First-principles data

Q: What does r2SCAN+rVV10 give for Pb2BaGeCl8 (space group P2/m)?
A: The theoretical band gap is 3.60 eV.

Q: What does HSE06 give for K5AtCl4 (space group R-3m)?
A: The theoretical band gap is 3.86 eV.

Task: estimate the r²SCAN result for In3AgLa12 (space group P4/mmm).
Answer: theoretical band gap 0.00 eV

Task: estimate the HSE06 result for Pt9PdCo2 (space group P4/mmm).
Answer: theoretical band gap 0.00 eV

Task: estimate the r²SCAN result for MgIr2In4 (space group R-3m).
Answer: theoretical band gap 0.00 eV

Task: estimate the HSE06 result for Mn3AgO8 (space group C2/m).
Answer: theoretical band gap 0.90 eV

Q: What does HSE06 give for C18H18Cl2N2 (space group P21/c)?
A: The theoretical band gap is 3.46 eV.

Task: estimate the r²SCAN result for Sn4La3Ca3 (space group Amm2).
Answer: theoretical band gap 0.00 eV

Q: What does r²SCAN give for TiLaB4 (space group P6/mmm)?
A: The theoretical band gap is 0.00 eV.

Task: estimate the HSE06 result for ZnCuBi2Ba2F14 (space group C2/c).
Answer: theoretical band gap 4.82 eV

Task: estimate the HSE06 result for C17H19NO3 (space group P21).
Answer: theoretical band gap 3.11 eV

Task: estimate the HSE06 result for PdC10N2H8I2Cl2 (space group P-1).
Answer: theoretical band gap 3.64 eV

Task: estimate the HSE06 result for Co3BiO8 (space group P21).
Answer: theoretical band gap 2.06 eV

Q: What does r²SCAN give for Cu6Mg5Sc (space group Cmmm)?
A: The theoretical band gap is 0.00 eV.

Q: What does HSE06 give for C12N2F10 (space group C2/c)?
A: The theoretical band gap is 2.83 eV.

Q: What does r²SCAN give for PaSr2H8 (space group Immm)?
A: The theoretical band gap is 0.00 eV.

Task: estimate the HSE06 result for MnLa3Se6 (space group Cmc21).
Answer: theoretical band gap 0.00 eV

Q: What does HSE06 give for Mn2Zn3Si4O14 (space group C2/c)?
A: The theoretical band gap is 3.53 eV.

Q: What does HSE06 give for TiGa2CoO6 (space group R3)?
A: The theoretical band gap is 3.78 eV.

Task: estimate the HSE06 result for BaTl2Se2 (space group R-3m).
Answer: theoretical band gap 2.04 eV

Task: estimate the HSE06 result for RbKCrS3 (space group C2/c).
Answer: theoretical band gap 1.14 eV

Task: estimate the HSE06 result for Ti2N (space group R-3m).
Answer: theoretical band gap 0.00 eV

Q: What does r2SCAN+rVV10 give for CuAg2SbTe4 (space group I-42m)?
A: The theoretical band gap is 0.00 eV.

Q: What does HSE06 give for PuRb3Br7 (space group Cm)?
A: The theoretical band gap is 1.77 eV.

Task: estimate the r²SCAN result for Cu4SbP10 (space group R3m).
Answer: theoretical band gap 0.00 eV

Task: estimate the HSE06 result for Rb5Fr3H8 (space group R-3m).
Answer: theoretical band gap 2.98 eV

Task: estimate the HSE06 result for SrCu2Sn (space group R-3m).
Answer: theoretical band gap 0.00 eV

Task: estimate the r2SCAN+rVV10 result for UK3Sb3Se8 (space group R-3m).
Answer: theoretical band gap 0.87 eV

Task: estimate the r2SCAN+rVV10 result for C5H8AgBrN2 (space group C2/c).
Answer: theoretical band gap 3.11 eV

Q: What does HSE06 give for CsAlSe2O8 (space group P-3)?
A: The theoretical band gap is 5.88 eV.

Q: What does HSE06 give for cubic double perovskite WCdSr2O6 (space group Fm-3m)?
A: The theoretical band gap is 4.49 eV.

Task: estimate the r²SCAN result for SrCaPt (space group Pnma).
Answer: theoretical band gap 0.00 eV